Simulation summary

At the HSE06 level, K2Se3 in Pnma shows a calculated band gap of 1.75 eV.